(110) NiCuZnAl surface (P4mm, no. 99), d$_{slab}$ = 4.1 Å by PBEsol => density of states N(E) averaged over approximately E$_F$ ± 0.2 eV 0.610 states/eV per atom
(010) Nb$_2$W$_2$Mo surface (Fmm2, no. 42), d$_{slab}$ = 4.5 Å by HISS => density of states N(E) averaged over approximately E$_F$ ± 0.2 eV 0.767 states/eV per atom
ScAl$_2$Si$_2$ (P-3m1, no. 164) by PBEsol => density of states N(E) averaged over approximately E$_F$ ± 0.2 eV 0.364 states/eV per atom
Y$_3$ScIn$_4$, thin (110)-oriented layer, thickness ≈ 10 Å, Al substituted for the outermost In by HSE06 => density of states N(E) averaged over approximately E$_F$ ± 0.2 eV 0.457 states/eV per atom
LaNiO3 (C2/c) by HSE06 => density of states N(E) averaged over approximately E$_F$ ± 0.2 eV 0.087 states/eV per atom, spin polarization ratio near the Fermi energy 100 %
(110) Nb$_4$W$_3$Mo$_4$ surface (C2/m, no. 12), d$_{slab}$ = 13.3 Å by r²SCAN+SOC => density of states N(E) averaged over approximately E$_F$ ± 0.2 eV 0.668 states/eV per atom
Y6RhZn5 (Cmmm), (010) surface, 14.8 Å film by PBEsol => density of states N(E) averaged over approximately E$_F$ ± 0.2 eV 0.758 states/eV per atom
(010) ZrNi$_5$B$_2$ surface (Immm, no. 71), d$_{slab}$ = 15.2 Å by r²SCAN+rVV10 => density of states N(E) averaged over approximately E$_F$ ± 0.2 eV 0.466 states/eV per atom
(100) HfAuAg surface (P4/nmm, no. 129), d$_{slab}$ = 5.1 Å by r2SCAN => density of states N(E) averaged over approximately E$_F$ ± 0.2 eV 0.670 states/eV per atom
(100) SrRh$_2$Zn$_2$ surface (I4/mmm, no. 139), d$_{slab}$ = 4.3 Å by HSE06 => density of states N(E) averaged over approximately E$_F$ ± 0.2 eV 0.475 states/eV per atom
(001) CaNi$_4$Sn$_6$ surface (I-42m, no. 121), d$_{slab}$ = 9.4 Å by r²SCAN+rVV10 => density of states N(E) averaged over approximately E$_F$ ± 0.2 eV 0.454 states/eV per atom
Pd2GeSi (P21), (100) surface, 4.9 Å film by LDA => density of states N(E) averaged over approximately E$_F$ ± 0.2 eV 0.322 states/eV per atom